| crystal | system | method | remark | result |
|---|---|---|---|---|
| Si3≡Si• dangling bond near the Si2N2O/Si(001) interface | 1.0 Å into the Si from interface 2, total charge 0, reaction: Si-H → bare Si + H in a nearby bond | RPBE + transition-state theory with a kT/h prefactor | one path at one site in one model; the same calculation in HSE06 missed its lab check | log₁₀ of the forward reaction rate (s⁻¹) including zero-point energy at 125 °C -13.8; log₁₀ of the forward reaction rate (s⁻¹) including zero-point energy at 400 °C -2.7; base-10 logarithm of the reverse rate constant (s⁻¹) including zero-point energy at 125 °C 7.7; base-10 logarithm of the reverse rate constant (s⁻¹) including zero-point energy at 400 °C 10.0 |
| C dangling bond (three Si back bonds) near the interface of SiO2 with the polar faces of 4H-SiC | 0.8 Å into the 4H-SiC from interface 2, the C face, (000-1), of 4H-SiC against SiO2, total charge 0, reaction: C-H → bare C + H on a nearby anion | HISS + transition-state theory with a kT/h prefactor | one path at one site in one model; the same calculation in HSE06 missed its lab check | log₁₀ of the forward reaction rate (s⁻¹) including zero-point energy at 125 °C -22.4; log₁₀ of the forward reaction rate (s⁻¹) including zero-point energy at 400 °C -7.7 |
| In DB (neighbors: 2 P, 1 O) near the Al2O3/InP(001) interface (In-terminated InP) | 0.5 Å into the InP from interface 1, the upper cation-terminated (001) face of InP against Al2O3, total charge 0, reaction: In• + H2 → In-H + H | HISS + transition-state theory with a kT/h prefactor | one path at one site in one model; the released atom ends up bonded, not free; not checked against measurements | log₁₀ of the forward reaction rate (s⁻¹) including zero-point energy at 125 °C -1.4; log₁₀ of the forward reaction rate (s⁻¹) including zero-point energy at 400 °C 4.7 |
| an O vacancy near the interface of amorphous Al2O3 on bixbyite In2O3(001) | 0.1 Å into the bixbyite In2O3 from interface 2, total charge +1, reaction: H in the O vacancy → the vacancy + H on a nearby anion | HISS + transition-state theory with a kT/h prefactor | one path at one site in one model; may include a change elsewhere in the stack; not checked against measurements | log₁₀ of the forward reaction rate (s⁻¹) including zero-point energy at 125 °C -7.5; log₁₀ of the forward reaction rate (s⁻¹) including zero-point energy at 400 °C 1.1; base-10 logarithm of the reverse rate constant (s⁻¹) including zero-point energy at 125 °C -11.5; base-10 logarithm of the reverse rate constant (s⁻¹) including zero-point energy at 400 °C -1.3 |
| near-interface regular Si–O bond, a-La2O3 on a-SiO2 | 2.7 Å into the amorphous SiO2 from interface 1, total charge 0, reaction: Si-O + H2 → Si-H + H-O | r2SCAN+rVV10 + transition-state theory with a kT/h prefactor | one path at one site in one model; may include a change elsewhere in the stack; not checked against measurements | log₁₀ of the forward reaction rate (s⁻¹) including zero-point energy at 125 °C -10.7; log₁₀ of the forward reaction rate (s⁻¹) including zero-point energy at 400 °C -0.8; base-10 logarithm of the reverse rate constant (s⁻¹) including zero-point energy at 125 °C -7.5; base-10 logarithm of the reverse rate constant (s⁻¹) including zero-point energy at 400 °C 1.1 |
| an N dangling bond (backed by two Si) near the interface of Si3N4 on Si(001) | 0.1 Å into the Si from interface 2, total charge 0, reaction: N• + H2 → N-H + H | HISS + transition-state theory with a kT/h prefactor | one path at one site in one model; the released atom ends up bonded, not free; not checked against measurements | log₁₀ of the forward reaction rate (s⁻¹) including zero-point energy at 125 °C 10.8; log₁₀ of the forward reaction rate (s⁻¹) including zero-point energy at 400 °C 11.9 |
| Si DB with three O nearest neighbours near the Si(001)/SiO2 interface (model #3) | 3.6 Å into the amorphous SiO2 from interface 2, total charge 0, reaction: Si• + HF → Si-F + H | HISS + transition-state theory with a kT/h prefactor | one path at one site in one model; the released atom ends up bonded, not free; more than one step, with one saddle converged; not checked against measurements | log₁₀ of the forward reaction rate (s⁻¹) including zero-point energy at 125 °C -0.1; log₁₀ of the forward reaction rate (s⁻¹) including zero-point energy at 400 °C 5.5 |
| a Si dangling bond (backed by three Si) near the interface of HfSiO4 on Si(001) | 0.5 Å into the Si from interface 2, the lower (001) face of Si against HfSiO4, total charge 0, reaction: Si-H → bare Si + H in a nearby bond | RPBE + transition-state theory with a kT/h prefactor | one path at one site in one model; the same calculation in HSE06 missed its lab check | log₁₀ of the forward reaction rate (s⁻¹) including zero-point energy at 125 °C -15.0; log₁₀ of the forward reaction rate (s⁻¹) including zero-point energy at 400 °C -3.4; base-10 logarithm of the reverse rate constant (s⁻¹) including zero-point energy at 125 °C 7.5; base-10 logarithm of the reverse rate constant (s⁻¹) including zero-point energy at 400 °C 9.9 |
| regular Si-O bond near the interface of orthorhombic Hf0.5Zr0.5O2(100) on amorphous SiO2 | 0.6 Å into the amorphous SiO2 from interface 1, total charge 0, reaction: among the atoms of Si-O + H2O, a step that breaks Hf-O, Hf-O and O-H and forms Hf-O and O-H | RPBE + transition-state theory with a kT/h prefactor | one path at one site in one model; a more direct path may be much lower; not checked against measurements | log₁₀ of the forward reaction rate (s⁻¹) including zero-point energy at 125 °C -10.9; log₁₀ of the forward reaction rate (s⁻¹) including zero-point energy at 400 °C -0.9; base-10 logarithm of the reverse rate constant (s⁻¹) including zero-point energy at 125 °C 8.4; base-10 logarithm of the reverse rate constant (s⁻¹) including zero-point energy at 400 °C 10.5 |
| missing O atom near the interface of amorphous HfO2 with amorphous In3GaZn2O8 | 1.4 Å into the amorphous HfO2 from interface 2, total charge +2, reaction: H in the O vacancy + H on a nearby anion → the vacancy + H2 | HSE06 + transition-state theory with a kT/h prefactor | one path at one site in one model; the H2 is bound to the site; an end point may not be fully relaxed; may include a change elsewhere in the stack; the path dips below its start; not checked against measurements | log₁₀ of the forward reaction rate (s⁻¹) including zero-point energy at 125 °C -3.5; log₁₀ of the forward reaction rate (s⁻¹) including zero-point energy at 400 °C 3.4 |
| missing O atom near the interface of amorphous Al2O3 with amorphous In3GaZn2O8 | 1.7 Å into the amorphous In3GaZn2O8 from interface 2, total charge +1, reaction: H in the O vacancy → the vacancy + H on a nearby anion | HSE06 + transition-state theory with a kT/h prefactor | one path at one site in one model; not checked against measurements | log₁₀ of the forward reaction rate (s⁻¹) including zero-point energy at 125 °C -7.2; log₁₀ of the forward reaction rate (s⁻¹) including zero-point energy at 400 °C 1.3; base-10 logarithm of the reverse rate constant (s⁻¹) including zero-point energy at 125 °C -7.0; base-10 logarithm of the reverse rate constant (s⁻¹) including zero-point energy at 400 °C 1.3 |
| Ge3≡Ge• dangling bond near the GeO2/Ge(001) interface | 1.5 Å into the Ge from interface 2, total charge +1, reaction: Ge-H + H in a bond of the channel → bare Ge + H2 | HSE06 + transition-state theory with a kT/h prefactor | one path at one site in one model; an end point may not be fully relaxed; more than one step, with one saddle converged; not checked against measurements | log₁₀ of the forward reaction rate (s⁻¹) including zero-point energy at 125 °C 4.4; log₁₀ of the forward reaction rate (s⁻¹) including zero-point energy at 400 °C 8.1 |